crystal; space group; case; theory; remark; result
aqueous conversion of [Fe(C4H5O4)(OH)(H2O)4]⁺ (octahedral, sextet, ligand bound by 1 carboxyl O, protonated at carboxyl O) to [Fe(C4H5O4)(OH)(H2O)3]⁺ (octahedral, sextet, ligand bound by 2 carboxyl O, protonated at carboxyl O); -; "balanced by liquid water; ligand, in any protonation state: succinate"; LC-ωPBE-D3(BJ)/SMD//B3LYP-D4 with no outer waters; not checked against measurements; standard Gibbs energy change at 25 °C 1.1 kJ/mol
adsorbed BCl3 on an isolated S-deficient MoS2 monolayer, one out of every 16 upper-face S atoms being absent; -; coverage 0.72 per nm², intact; ωB97M-V//r2SCAN+rVV10; not checked against measurements; binding energy to the surface (negative if bound) -0.49 eV
P-substituted NbSi2(10-12) (Si-terminated, one Si → P, site depth 4.1 Å); -; -; RPBE on rescaled rev-vdW-DF2 geometries; the same calculation in rev-vdW-DF2 missed its lab check on pure metals; ΔE_sub (P from PH3(g) − 3/2 H2(g), Si to Si(s)) -0.02 eV
indium monoantimonide; F-43m, cubic; Mn substituting for In at an intrinsic stacking fault (ISF) on (111), charge -1; DFT (r2SCAN); -; "manganese Bader net charge at the nearest site to the fault plane 0.80 e; distance between manganese and its closest atom, for Mn on the site nearest the fault plane 2.736 Å; Q_Bader(Mn), far from the fault 0.80 e; Mn nearest-neighbour distance far from the fault plane 2.73 Å"
monolayer CuInP2S6 in the CuInP2S6-type structure; -; at -4% biaxial strain, relaxed from a polar start, dipole pointing up; DFT (PBEsol); not checked against measurements; "VBM relative to the vacuum level above -5.463 eV; E_CBM w.r.t. the vacuum above the top surface -3.652 eV"
amorphous ternary oxide containing indium and gallium in a mole ratio of 3 to 1; -; "O atom (bonded to 4 In; 3.24 Å from the defect) at an O vacancy (charge +2; the missing O was bonded to 3 In and 1 Ga; nearest metals In at 2.4 Å, In at 2.4 Å, In at 2.7 Å, Ga at 3.0 Å and Ga at 3.5 Å)"; LAK on r2SCAN geometries; "such values missed their lab check; a learned potential made the glass; includes a lasting rearrangement of the glass"; ¹⁷O quadrupolar coupling constant C_Q -1.86 MHz
wurtzite-structure AlN containing 16.7 at.% magnesium and 16.7 at.% zirconium relative to total cations; -; (0001) film at +3% biaxial strain, one quasi-random Al32Mg8Zr8N48 cell; r2SCAN+rVV10; not checked against measurements; "a-axis length 3.340 Å; lattice constant c 4.858 Å"
hydrogen interstitial (H_i) in amorphous Ga-Zn oxide with Ga:Zn = 5:1; -; mean over sites; r2SCAN + transition-state theory; "a learned potential made the glass; not checked against measurements"; "log10 of the proton hop rate (s⁻¹) to another O, lowest-barrier hop, charge state +1, 100 °C 5.1; log10 of the proton hop rate (s⁻¹) to another O, lowest-barrier hop, charge state +1, 250 °C 7.4; log10 of the proton hop rate (s⁻¹) to another O, lowest-barrier hop, charge state +1, 400 °C 8.6"
cleavage of hydrogen from surface-bound CH3CHCH2, with CH2CHCH2 and H both staying adsorbed, on CoSi2(111) terminated by silicon; -; -; rev-vdW-DF2; this method missed its lab check; "activation barrier relative to the adsorbed reactant 0.67 eV; saddle-point energy with respect to the gaseous reactant 0.02 eV"
homonuclear pair of neutral titanium atoms in isolation; -; lowest electronic state found, relative to the separate atoms; scalar-relativistic LDA; not checked against measurements; "potential energy of interaction with the atoms 0.2 Å apart 9201.9 eV; potential energy of interaction with the atoms 0.25 Å apart 5753.8 eV; potential energy of interaction with the atoms 0.3 Å apart 3749.5 eV; potential energy of interaction with the atoms 0.35 Å apart 2517.3 eV; potential energy of interaction with the atoms 0.4 Å apart 1746.6 eV; potential energy of interaction with the atoms 0.45 Å apart 1255.9 eV"
4H-carborundum; -; C_i center, 4H polytype, charge +1, spin 1/2, about C1 symmetry, nucleus: Si with 4 C at 1.82 to 1.87 Å, 1.82 Å from the atom with the most spin; r2SCAN on HSE06 geometries; the isotropic part lacks core polarization; "A_iso(²⁹Si) -23.1 MHz; A_dip(²⁹Si) (A∥ = A_iso + 2A_dip) -2.88 MHz"
Cd-doped monoclinic HfO2 (P21/c) with Cd on 6.25% of cation sites and charge-compensating vacancies on 3.12% of O sites; -; stress-free, one quasi-random Hf30Cd2O62 cell; DFT-LDA; not checked against measurements; relative energy (polar Pca2_1 phase = 0) -37.4 meV per formula unit
tantalum(IV) carbide; Fm-3m, cubic; randomly distributed Cl_C substitutional defects, 2.9 per 100 lattice sites, or 6% of the C sites; DFT (PBEsol); -; "density 14.3 g cm⁻³; volumetric strain with respect to the ideal crystal with an equal number of sites (error bar of at least 0.5 percentage points) 3.0 %"
BBB* -> B2* + B* on γ-TiAl(110) with Al termination; -; -; optB88-vdW//rev-vdW-DF2; not checked against measurements; reaction energy with each species adsorbed separately 0.80 eV
decomposition of surface-bound CH3CH2CH2C to surface-bound CH3CH2CHC and hydrogen adatom on W(110); -; -; optB88-vdW//rev-vdW-DF2; not checked against measurements; reaction energy with each species adsorbed separately -0.07 eV
Ta(N(CH3)2)3(NH2) adsorbed on N-terminated ε-TaN(10-11); -; -; RPBE//rev-vdW-DF2; the same calculation in rev-vdW-DF2 missed its lab check; formation energy w.r.t. Ta(s) + CH4(g) + NH3(g) + H2(g) 4.46 eV
Al(CH3)2ClF adsorbed on Al/Ir-terminated IrAl(110); -; -; rev-vdW-DF2; some starts fell apart, so it may be short-lived; d(Al–F) in the adsorbate 1.68 Å
reaction Ru(dmbd)(CO)2* → Ru(dmbd)(CO)* + CO* on Ru(10-11); -; dmbd: 2,3-dimethylbutadiene; r2SCAN+rVV10//rev-vdW-DF2; this method puts whole depositions too far uphill; reaction energy with each species adsorbed separately -0.49 eV
decomposition of surface-bound CH2NH to surface-bound CH2N and hydrogen adatom on Pt(111); -; -; rev-vdW-DF2; not checked against measurements; reaction energy with each species adsorbed separately 0.15 eV
a-SiO2 slab with 4.1 surface OH per nm²; -; "reaction Hhfac → hfac* + H* (by O-H scission, opening one of the surface's Si-O bonds; Hhfac = hexafluoroacetylacetone (enol)), 1.45 nm² cell, gas at 10 Pa"; transition-state theory on HSE06-D3(BJ)//r2SCAN+rVV10; "r2SCAN+rVV10 missed its lab check on sticking probabilities; one patch of a glass that a learned potential made; the slab has a lower form; with estimated vibrations"; lg(k/s⁻¹) for the reaction starting from the adsorbed state, 250 °C 0.4
In-Ga-Zn oxide (amorphous, 1:3:6 metal atomic ratio); -; "Zn atom (bonded to 4 O; 2.85 Å from the defect) at interstitial H (charge +1; as a hydroxyl; nearest metals Zn at 2.4 Å, Ga at 2.5 Å, Zn at 2.6 Å, Zn at 2.8 Å and Zn at 2.9 Å)"; HSE06 on r2SCAN geometries; "such values missed their lab check; a learned potential made the glass"; ⁶⁷Zn quadrupole coupling constant (C_Q) 30.1 MHz
wurtzite GaN with Sc on 25% of the cation sites, with the dopants filling whole columns along c; -; stress-free, Ga36Sc12N48 cell, uniform polarization reversal through the layered hexagonal structure; DFT (PBEsol); not checked against measurements; "polarization reversal barrier 257.4 meV per formula unit; end-point energy difference of the switching path (final minus initial) at fixed dopant arrangement -0.1 meV per formula unit"
surface reaction chain-C6(ads) → 2 CCC(ads) on the Si-terminated (111) surface of NiSi2; -; chain-C6: a chain of bare carbon atoms; harmonic transition-state theory on optB88-vdW//rev-vdW-DF2; "the same calculation in rev-vdW-DF2 missed its lab check on barriers; a much lower path may exist"; log10 of the reverse rate constant in s⁻¹ at 300 °C, per site at unit coverages 4.5
one Y atom on substrate-free monolayer 1H-MoS2 with a Mo-centred vacancy complex that includes all six S neighbours, three from each face; -; -; HSE06+rVV10 on r2SCAN+rVV10 geometries; "the same calculation in r2SCAN+rVV10 missed its lab check; the empty opening is metastable"; "E_ads at the most favorable site, referenced to the isolated atom, positive for binding 8.16 eV; energy at the top of the pass-through barrier, relative to the atom far from the sheet -7.26 eV; most favorable site energy, adatom on the perfect sheet as reference -5.57 eV; ETS for penetration vs. adatom on the pristine sheet -4.67 eV"